DFT results

Calculations on the recoil ejection of S from the surface of surface obtained by adding 3.6 S atoms per nm² to bare Mo(110) (one trajectory with 7.057 eV imparted along the outward normal to the topmost atom, S, held to the surface by 4 S-Mo bonds, 0.84 nm² surface cell at 0 K) with r2SCAN molecular dynamics yield a highest force resisting the escape of S from the surface of 4.23 eV/Å, a sulfur height increase Δh at peak force of 0.80 angstrom, an ejection angle from the surface normal as the S clears the surface of 0 degrees, a lateral kinetic energy of the S atom as it clears the surface of 0.00 eV, a kinetic energy of the substrate when S clears the surface of 0.13 eV and a maximum slab-atom displacement d_max as the S clears the surface of 0.20 angstrom.